Computed values

| Formula | Space group | Case | Functional | Remark | Result |
|---|---|---|---|---|---|
| VMo2Se4Te2 | P3m1 | fixed NbMo2Se4Te2 cell | TM | doubtful: so small a gap may close between the k-points | theoretical bandgap 0.03 eV |
| V4WC4O | R-3m | - | r2SCAN | - | average volume per atom 9.3 Å^3/atom |
| Hf2OF5 | Immm | - | PBEsol | - | average volume per atom 17.0 Å^3/atom |
| Nb8Tl | I4/mmm | - | PET-OMAD-S (machine-learned potential) | - | elastic stiffness constant C44 33.66 GPa; Poisson's ratio from the Hill-averaged bulk and shear moduli 0.406 |
| La4Ag5Au | Amm2 | - | optPBE-vdW | - | E_form -0.40 eV per atom |
| SnSi6C3Ge4 | Imm2 | - | r2SCAN | - | E_form 0.32 eV per atom |
| B2 WMo | Pm-3m | - | TPSS | - | DOS within ~0.2 eV of EF 0.510 states/eV per atom; Fermi velocity averaged over the Fermi surface 6.402 10⁵ m/s |
| VPt4S3Se7 | P3m1 | - | M06-SX | - | magnetic moment per atom 0.07 μ_B/atom |
| Hf5TiRh8In2 | P2/m | - | PBEsol | - | average volume per atom 16.5 Å^3/atom |
| Sc3PS2 | C2/c | - | PBEsol | - | DOS within ~0.4 eV of EF 0.407 states/eV per atom |
| HgSe2 | Fm-3m | - | WC | - | DOS within ~0.2 eV of EF 0.842 states/eV per atom; Fermi velocity averaged over the Fermi surface 6.151 10⁵ m/s |
| AgBSe2 | I-42d | - | vdW-DF-C09 | - | theoretical bandgap 1.66 eV |
| Mn2GeSe4 | I-42m | uniaxial [001] strain of -1.6% | r2SCAN | doubtful: it relaxed to a cell whose proportions differ from the given one's by over 8% | magnetic moment per atom 0.00 μ_B/atom |
| MoPt5Cu4 | P4/mmm | (001) biaxial strain, ε = -1% | EAM (force field) | - | average volume per atom 13.4 Å^3/atom |
| La2Ir3PdSi4 | P-4m2 | - | r2SCAN | - | E_form -1.05 eV per atom |
| As2SSe2 | C2/m | under 2 GPa pressure | MN12-SX | - | theoretical min. direct gap 1.348 eV; 50th-percentile optical transition energy 3.440 eV |